Computed values

According to r2SCAN, KRuO3 [P21/m] (remark: doubtful: two programs disagree under PBEsol) has a spin polarization around the Fermi energy of 99.94 %.

According to PBEsol, EuMg₅ [C2/m, No. 12] has a spin polarization around the Fermi energy of 37.60 %, a maximum spin magnetic moment on a single atom of 7.004 Bohr magnetons and a ΔE (vs. P6/mmm phase) of 28.49 meV atom⁻¹.